Relaxed structures from a DFT study of Ti2AlN (P63/mmc); MAX-phase structure, in tension along [2-1-10]

They can include metastable forms, forms that only their symmetry keeps from distorting, and reference structures, such as a clean host or a free molecule. Many lattices were held, and may come from another functional.

The crystal (Ti2AlN), relaxed in r2SCAN with its tensile strain held at 1% and its other strains free:
{"group": "Cmcm", "cell": {"a": 3.006, "b": 5.147, "c": 13.582}, "sites": [["Al", "4c", 0, 0.331, 0.25], ["N", "4a", 0, 0, 0], ["Ti", "8f", 0, 0.3336, 0.5855]]}

The crystal (Ti2AlN), relaxed in r2SCAN with its tensile strain held at 2.5% and its other strains free:
{"group": "Cmcm", "cell": {"a": 3.051, "b": 5.135, "c": 13.531}, "sites": [["Al", "4c", 0, 0.3275, 0.25], ["N", "4a", 0, 0, 0], ["Ti", "8f", 0, 0.3339, 0.5853]]}

The crystal (Ti2AlN), relaxed in r2SCAN with its tensile strain held at 5% and its other strains free:
{"group": "Cmcm", "cell": {"a": 3.125, "b": 5.119, "c": 13.447}, "sites": [["Al", "4c", 0, 0.3221, 0.25], ["N", "4a", 0, 0, 0], ["Ti", "8f", 0, 0.3341, 0.5851]]}

The crystal (Ti2AlN), relaxed in r2SCAN with its tensile strain held at 7.5% and its other strains free:
{"group": "Cmcm", "cell": {"a": 3.199, "b": 5.097, "c": 13.367}, "sites": [["Al", "4c", 0, 0.3165, 0.25], ["N", "4a", 0, 0, 0], ["Ti", "8f", 0, 0.3342, 0.5846]]}

The crystal (Ti2AlN), relaxed in r2SCAN with its tensile strain held at 10% and its other strains free:
{"group": "Cmcm", "cell": {"a": 3.274, "b": 5.081, "c": 13.281}, "sites": [["Al", "4c", 0, 0.311, 0.25], ["N", "4a", 0, 0, 0], ["Ti", "8f", 0, 0.3344, 0.5841]]}

The crystal (Ti2AlN), relaxed in r2SCAN with its tensile strain held at 12.5% and its other strains free:
{"group": "Cmcm", "cell": {"a": 3.348, "b": 5.07, "c": 13.189}, "sites": [["Al", "4c", 0, 0.3061, 0.25], ["N", "4a", 0, 0, 0], ["Ti", "8f", 0, 0.3345, 0.5835]]}

The crystal (Ti2AlN), relaxed in r2SCAN with its tensile strain held at 15% and its other strains free:
{"group": "Cmcm", "cell": {"a": 3.423, "b": 5.054, "c": 13.121}, "sites": [["Al", "4c", 0, 0.3017, 0.25], ["N", "4a", 0, 0, 0], ["Ti", "8f", 0, 0.3337, 0.5833]]}

The crystal (Ti2AlN), relaxed in r2SCAN with its tensile strain held at 17.5% and its other strains free:
{"group": "Cmcm", "cell": {"a": 3.497, "b": 5.032, "c": 13.053}, "sites": [["Al", "4c", 0, 0.296, 0.25], ["N", "4a", 0, 0, 0], ["Ti", "8f", 0, 0.3328, 0.5835]]}

The crystal (Ti2AlN), relaxed in r2SCAN with its tensile strain held at 20% and its other strains free:
{"group": "Cmcm", "cell": {"a": 3.571, "b": 5.012, "c": 12.983}, "sites": [["Al", "4c", 0, 0.2101, 0.75], ["N", "4b", 0, 0.5, 0], ["Ti", "8f", 0, 0.1678, 0.0836]]}

The crystal (Ti2AlN), relaxed in r2SCAN with its tensile strain held at 22.5% and its other strains free:
{"group": "Cmcm", "cell": {"a": 3.646, "b": 4.988, "c": 12.917}, "sites": [["Al", "4c", 0, 0.2166, 0.25], ["N", "4b", 0, 0.5, 0], ["Ti", "8f", 0, 0.1684, 0.5838]]}

The crystal (Ti2AlN), relaxed in r2SCAN with its tensile strain held at 27.5% and its other strains free:
{"group": "Cmcm", "cell": {"a": 3.795, "b": 4.878, "c": 12.71}, "sites": [["Al", "4c", 0, 0.2484, 0.75], ["N", "4b", 0, 0.5, 0], ["Ti", "8f", 0, 0.1702, 0.0868]]}

The crystal (Ti2AlN), relaxed in r2SCAN with its tensile strain held at 25% and its other strains free:
{"group": "Cmcm", "cell": {"a": 3.72, "b": 4.953, "c": 12.829}, "sites": [["Al", "4c", 0, 0.2267, 0.75], ["N", "4b", 0, 0.5, 0], ["Ti", "8f", 0, 0.1692, 0.0846]]}

The crystal (Ti2AlN), relaxed in r2SCAN with its tensile strain held at 26.88% and its other strains free:
{"group": "Cmcm", "cell": {"a": 3.776, "b": 4.923, "c": 12.762}, "sites": [["Al", "4c", 0, 0.2346, 0.75], ["N", "4b", 0, 0.5, 0], ["Ti", "8f", 0, 0.17, 0.0854]]}

The crystal (Ti2AlN), relaxed in r2SCAN with its tensile strain held at 26.25% and its other strains free:
{"group": "Cmcm", "cell": {"a": 3.757, "b": 4.927, "c": 12.778}, "sites": [["Al", "4c", 0, 0.2341, 0.75], ["N", "4b", 0, 0.5, 0], ["Ti", "8f", 0, 0.1697, 0.0854]]}

The crystal (Ti2AlN), relaxed in PBEsol with its tensile strain held at 1% and its other strains free:
{"group": "Cmcm", "cell": {"a": 2.994, "b": 5.127, "c": 13.505}, "sites": [["Al", "4c", 0, 0.1691, 0.75], ["N", "4b", 0, 0.5, 0], ["Ti", "8f", 0, 0.1663, 0.0848]]}

The crystal (Ti2AlN), relaxed in PBEsol with its tensile strain held at 2.5% and its other strains free:
{"group": "Cmcm", "cell": {"a": 3.038, "b": 5.115, "c": 13.451}, "sites": [["Al", "4c", 0, 0.3271, 0.25], ["N", "4a", 0, 0, 0], ["Ti", "8f", 0, 0.3343, 0.5847]]}

The crystal (Ti2AlN), relaxed in PBEsol with its tensile strain held at 5% and its other strains free:
{"group": "Cmcm", "cell": {"a": 3.113, "b": 5.095, "c": 13.362}, "sites": [["Al", "4c", 0, 0.1787, 0.75], ["N", "4b", 0, 0.5, 0], ["Ti", "8f", 0, 0.1649, 0.0843]]}

The crystal (Ti2AlN), relaxed in PBEsol with its tensile strain held at 7.5% and its other strains free:
{"group": "Cmcm", "cell": {"a": 3.187, "b": 5.073, "c": 13.274}, "sites": [["Al", "4c", 0, 0.3154, 0.25], ["N", "4a", 0, 0, 0], ["Ti", "8f", 0, 0.3357, 0.5838]]}

The crystal (Ti2AlN), relaxed in PBEsol with its tensile strain held at 10% and its other strains free:
{"group": "Cmcm", "cell": {"a": 3.261, "b": 5.064, "c": 13.182}, "sites": [["Al", "4c", 0, 0.31, 0.25], ["N", "4a", 0, 0, 0], ["Ti", "8f", 0, 0.336, 0.5832]]}

The crystal (Ti2AlN), relaxed in PBEsol with its tensile strain held at 12.5% and its other strains free:
{"group": "Cmcm", "cell": {"a": 3.335, "b": 5.057, "c": 13.092}, "sites": [["Al", "4c", 0, 0.3055, 0.75], ["N", "4a", 0, 0, 0], ["Ti", "8f", 0, 0.336, 0.0826]]}

The crystal (Ti2AlN), relaxed in PBEsol with its tensile strain held at 15% and its other strains free:
{"group": "Cmcm", "cell": {"a": 3.409, "b": 5.042, "c": 13.02}, "sites": [["Al", "4c", 0, 0.1991, 0.75], ["N", "4b", 0, 0.5, 0], ["Ti", "8f", 0, 0.1645, 0.0823]]}

The crystal (Ti2AlN), relaxed in PBEsol with its tensile strain held at 17.5% and its other strains free:
{"group": "Cmcm", "cell": {"a": 3.483, "b": 5.015, "c": 12.965}, "sites": [["Al", "4c", 0, 0.2948, 0.25], ["N", "4a", 0, 0, 0], ["Ti", "8f", 0, 0.3352, 0.5824]]}

The crystal (Ti2AlN), relaxed in PBEsol with its tensile strain held at 20% and its other strains free:
{"group": "Cmcm", "cell": {"a": 3.557, "b": 4.989, "c": 12.891}, "sites": [["Al", "4c", 0, 0.2877, 0.25], ["N", "4a", 0, 0, 0], ["Ti", "8f", 0, 0.3349, 0.5827]]}

The crystal (Ti2AlN), relaxed in PBEsol with its tensile strain held at 22.5% and its other strains free:
{"group": "Cmcm", "cell": {"a": 3.631, "b": 4.966, "c": 12.817}, "sites": [["Al", "4c", 0, 0.2804, 0.75], ["N", "4a", 0, 0, 0], ["Ti", "8f", 0, 0.3343, 0.0829]]}

The crystal (Ti2AlN), relaxed in PBEsol with its tensile strain held at 27.5% and its other strains free:
{"group": "Cmcm", "cell": {"a": 3.779, "b": 4.874, "c": 12.625}, "sites": [["Al", "4c", 0, 0.2511, 0.25], ["N", "4a", 0, 0, 0], ["Ti", "8f", 0, 0.3339, 0.5848]]}

The crystal (Ti2AlN), relaxed in PBEsol with its tensile strain held at 25% and its other strains free:
{"group": "Cmcm", "cell": {"a": 3.705, "b": 4.938, "c": 12.737}, "sites": [["Al", "4c", 0, 0.2286, 0.75], ["N", "4b", 0, 0.5, 0], ["Ti", "8f", 0, 0.1659, 0.0833]]}

The crystal (Ti2AlN), relaxed in RPBE with its tensile strain held at 1% and its other strains free:
{"group": "Cmcm", "cell": {"a": 3.042, "b": 5.209, "c": 13.702}, "sites": [["Al", "4c", 0, 0.3312, 0.25], ["N", "4a", 0, 0, 0], ["Ti", "8f", 0, 0.3336, 0.5851]]}

The crystal (Ti2AlN), relaxed in RPBE with its tensile strain held at 2.5% and its other strains free:
{"group": "Cmcm", "cell": {"a": 3.087, "b": 5.198, "c": 13.649}, "sites": [["Al", "4c", 0, 0.1721, 0.75], ["N", "4b", 0, 0.5, 0], ["Ti", "8f", 0, 0.1661, 0.085]]}

The crystal (Ti2AlN), relaxed in RPBE with its tensile strain held at 5% and its other strains free:
{"group": "Cmcm", "cell": {"a": 3.163, "b": 5.178, "c": 13.565}, "sites": [["Al", "4c", 0, 0.1773, 0.75], ["N", "4b", 0, 0.5, 0], ["Ti", "8f", 0, 0.1659, 0.0846]]}

The crystal (Ti2AlN), relaxed in RPBE with its tensile strain held at 7.5% and its other strains free:
{"group": "Cmcm", "cell": {"a": 3.238, "b": 5.156, "c": 13.481}, "sites": [["Al", "4c", 0, 0.1824, 0.75], ["N", "4b", 0, 0.5, 0], ["Ti", "8f", 0, 0.1658, 0.0842]]}

The crystal (Ti2AlN), relaxed in RPBE with its tensile strain held at 10% and its other strains free:
{"group": "Cmcm", "cell": {"a": 3.313, "b": 5.142, "c": 13.396}, "sites": [["Al", "4c", 0, 0.3124, 0.25], ["N", "4a", 0, 0, 0], ["Ti", "8f", 0, 0.3343, 0.5835]]}

The crystal (Ti2AlN), relaxed in RPBE with its tensile strain held at 12.5% and its other strains free:
{"group": "Cmcm", "cell": {"a": 3.389, "b": 5.137, "c": 13.299}, "sites": [["Al", "4c", 0, 0.1914, 0.75], ["N", "4b", 0, 0.5, 0], ["Ti", "8f", 0, 0.1657, 0.083]]}

The crystal (Ti2AlN), relaxed in RPBE with its tensile strain held at 15% and its other strains free:
{"group": "Cmcm", "cell": {"a": 3.464, "b": 5.12, "c": 13.237}, "sites": [["Al", "4c", 0, 0.1956, 0.75], ["N", "4b", 0, 0.5, 0], ["Ti", "8f", 0, 0.1665, 0.0829]]}

The crystal (Ti2AlN), relaxed in RPBE with its tensile strain held at 17.5% and its other strains free:
{"group": "Cmcm", "cell": {"a": 3.539, "b": 5.096, "c": 13.184}, "sites": [["Al", "4c", 0, 0.2989, 0.25], ["N", "4a", 0, 0, 0], ["Ti", "8f", 0, 0.3323, 0.583]]}

The crystal (Ti2AlN), relaxed in RPBE with its tensile strain held at 20% and its other strains free:
{"group": "Cmcm", "cell": {"a": 3.615, "b": 5.079, "c": 13.104}, "sites": [["Al", "4c", 0, 0.2064, 0.75], ["N", "4b", 0, 0.5, 0], ["Ti", "8f", 0, 0.1685, 0.0831]]}

The crystal (Ti2AlN), relaxed in RPBE with its tensile strain held at 22.5% and its other strains free:
{"group": "Cmcm", "cell": {"a": 3.69, "b": 5.056, "c": 13.041}, "sites": [["Al", "4c", 0, 0.2127, 0.75], ["N", "4b", 0, 0.5, 0], ["Ti", "8f", 0, 0.1691, 0.0833]]}

The crystal (Ti2AlN), relaxed in RPBE with its tensile strain held at 27.5% and its other strains free:
{"group": "Cmcm", "cell": {"a": 3.84, "b": 4.972, "c": 12.848}, "sites": [["Al", "4c", 0, 0.2376, 0.75], ["N", "4b", 0, 0.5, 0], ["Ti", "8f", 0, 0.1713, 0.0856]]}

The crystal (Ti2AlN), relaxed in RPBE with its tensile strain held at 25% and its other strains free:
{"group": "Cmcm", "cell": {"a": 3.765, "b": 5.025, "c": 12.959}, "sites": [["Al", "4c", 0, 0.2219, 0.25], ["N", "4b", 0, 0.5, 0], ["Ti", "8f", 0, 0.1698, 0.5839]]}
